{"formula": "AcIO5", "sg": "C2/c", "xc": "DFT-r2SCAN", "electron effective mass perpendicular to the bc plane [m_0]": 0.39, "electron effective mass along b [m_0]": 0.64, "conduction-band effective mass along c [m_0]": 0.87}
{"formula": "Na2PbHfCl8", "sg": "P2/m", "xc": "r2SCAN+rVV10", "electron effective mass along b [m_0]": 0.65}
{"formula": "Hg4CdAs2I4", "sg": "P2_1", "xc": "r2SCAN+rVV10", "electron effective mass at 12° from the normal to the bc plane [m_0]": 0.15, "me* perpendicular to that axis [m_0]": 0.13}
{"formula": "K3NpPu3S8", "sg": "R-3m", "xc": "r2SCAN+rVV10", "effective mass of electrons in the (001) plane [m_0]": 2.5}
{"formula": "Sr2MgZn2Sn2(PO4)4", "sg": "P1", "xc": "DFT-r2SCAN", "me* (6° from [1−10]) [m_0]": 0.27, "me* (14° from [110]) [m_0]": 3.1, "effective electron mass at 2° to the ab-plane normal [m_0]": 16}
{"formula": "TlPuO4", "sg": "P21/c", "xc": "DFT-r2SCAN", "effective electron mass at 17° to the ab-plane normal [m_0]": 2.8, "electron effective mass along b [m_0]": 4.1, "effective mass of electrons at an angle of 17° to the crystallographic a axis [m_0]": 16}
{"formula": "Cs8O3Cl2", "sg": "C2/m", "xc": "r2SCAN+rVV10", "effective electron mass at 27° to the ab-plane normal [m_0]": 0.50, "me* perpendicular to that axis [m_0]": 0.46}
{"formula": "Tl2PmYSe4", "sg": "P2/m", "xc": "r2SCAN+rVV10", "a-axis electron effective mass [m_0]": 0.52, "electron effective mass along b [m_0]": 0.67, "conduction-band effective mass normal to the (001) plane [m_0]": 6.4}
{"formula": "Rb4Cd3F10", "sg": "I4/mmm", "xc": "DFT-r2SCAN", "effective mass of electrons in the (001) plane [m_0]": 0.47, "conduction-band effective mass along c [m_0]": 0.66}
{"formula": "SrB4O7", "sg": "Pmn2_1", "xc": "DFT-r2SCAN", "a-axis electron effective mass [m_0]": 1.2, "conduction-band effective mass along c [m_0]": 1.4, "electron effective mass along b [m_0]": 2.1}
{"formula": "TlUSe2Cl", "sg": "P2_1/m", "xc": "r2SCAN+rVV10", "electron effective mass along b [m_0]": 3.3, "me* (3° from [101]) [m_0]": 13}
{"formula": "Pb4Fe3O8Br", "sg": "P4/mmm", "xc": "r2SCAN+U", "effective mass of electrons in the (001) plane [m_0]": 1.4, "conduction-band effective mass along c [m_0]": 7.2}
{"formula": "CuMg2(AsO4)2", "sg": "P-1", "xc": "DFT-r2SCAN", "a-axis electron effective mass [m_0]": 6.9}
{"formula": "C13H21NO2S2", "sg": "P2_1", "xc": "r2SCAN+rVV10", "a-axis electron effective mass [m_0]": 3.6, "electron effective mass along b [m_0]": 14}
{"formula": "K2CaThTe4", "sg": "P2/m", "xc": "r2SCAN+rVV10", "electron effective mass along b [m_0]": 0.43, "[101]-direction electron mass [m_0]": 0.66, "me* (3° from [10−1]) [m_0]": 5.7}
{"formula": "K3Ta(O2)4", "sg": "I-42m", "xc": "DFT-r2SCAN", "effective mass of electrons in the (001) plane [m_0]": 2.9, "conduction-band effective mass along c [m_0]": 0.97}
{"formula": "Rb4Ce3US8", "sg": "R-3m", "xc": "r2SCAN+rVV10", "effective mass of electrons in the (001) plane [m_0]": 0.89, "conduction-band effective mass along c [m_0]": 0.92}
{"formula": "FrGaHP3O10", "sg": "C2", "xc": "DFT-r2SCAN", "me* (4° from [10−1]) [m_0]": 0.45, "electron effective mass along b [m_0]": 0.49, "effective electron mass at 23° to the ab-plane normal [m_0]": 0.50}
{"formula": "CH2N6O2", "sg": "P-1", "xc": "r2SCAN+rVV10", "effective mass of electrons at an angle of 3° to the crystallographic a axis [m_0]": 2.6, "me* at 12° from b [m_0]": 33}
{"formula": "Th(C2O4)2·4H2O", "sg": "C2/c", "xc": "r2SCAN+rVV10", "effective mass of electrons at an angle of 4° to the crystallographic c axis [m_0]": 1.8, "electron effective mass at 4° from the normal to the bc plane [m_0]": 4.3, "electron effective mass along b [m_0]": 5.9}
{"formula": "GdMnCl6", "sg": "C2", "xc": "r2SCAN+U+rVV10", "me* (7° from [101]) [m_0]": 2.2, "electron effective mass along b [m_0]": 3.5, "me* (4° from [10−1]) [m_0]": 5.1}
{"formula": "Na2MgMnCl6", "sg": "R3", "xc": "r2SCAN+U", "effective mass of electrons in the (001) plane [m_0]": 10}
{"formula": "Rb2NaReO4", "sg": "I-4", "xc": "DFT-r2SCAN", "effective mass of electrons in the (001) plane [m_0]": 1.4, "conduction-band effective mass along c [m_0]": 3.8}
{"formula": "KSbTe2S6", "sg": "R3", "xc": "r2SCAN+rVV10", "effective mass of electrons in the (001) plane [m_0]": 0.54, "conduction-band effective mass along c [m_0]": 0.47}